DFT results

Crystal  Space group  Case  Method  Remark  Result
ZnGeO3  Pnma  (100) surface, 5.1 Å film  HSE06  -  theoretical minimum direct band gap 3.258 eV
Cu6NiSc2  C2/m, #12  (1 0 0) surface, d_slab = 10.9 Å  HSE06  doubtful: it includes the strain energy of another functional's geometry  surface energy 1.7 J/m2